Calculated properties

formula; symmetry; theory; result
KNa13LaTcSi4O20; No. 1; r2SCAN; "crystal density 3.12 g/cm^3; E_hull (compound itself excluded from the hull) 50 meV atom⁻¹; cohesive energy per atom 4.83 eV per atom"
MnFe5Ge2; I4/mmm; r2SCAN; "crystal density 8.14 g/cm^3; cohesive energy per atom 4.37 eV per atom; total DOS at the Fermi energy 0.517 per eV per atom"
MnBe3; No. 25; r2SCAN; "crystal density 3.77 g/cm^3; E_hull (compound itself excluded from the hull) 19 meV atom⁻¹; cohesive energy per atom 3.82 eV per atom; total DOS at the Fermi energy 0.24 per eV per atom"
Mg3NiSb; No. 62; r²SCAN+rVV10; "crystal density 4.20 g/cm^3; E_hull (compound itself excluded from the hull) 177 meV atom⁻¹; cohesive energy per atom 2.76 eV per atom; total DOS at the Fermi energy 0.32 per eV per atom"